DFT results

Crystal & Theory & Remark & Result \\
\hline
single Zn adatom at a close-packed step of V(110) & r2SCAN+rVV10 & this method missed its lab check on barriers & energy barrier for hops parallel to the step, at its lower edge 0.170 eV \\
a single Sn adatom at a B step (with a triangular microfacet) of Zn(0001) & RPBE & the same calculation in r2SCAN+rVV10 missed its lab check on barriers & energy barrier for hops parallel to the step, at its lower edge 0.169 eV; step-down diffusion barrier via the hopping mechanism, relative to the upper-edge site 0.681 eV; interlayer diffusion barrier by the exchange (push-out) mechanism, from the upper step edge 0.319 eV \\
lone Zr adatom at a square-microfaceted A step on Hf(0001) & RPBE & the same calculation in r2SCAN+rVV10 missed its lab check on barriers; the slab's magnetism may be an artefact & energy barrier for hops parallel to the step, at its lower edge 0.606 eV; step-down diffusion barrier via the hopping mechanism, relative to the upper-edge site 1.561 eV; interlayer diffusion barrier by the exchange (push-out) mechanism, from the upper step edge 0.669 eV \\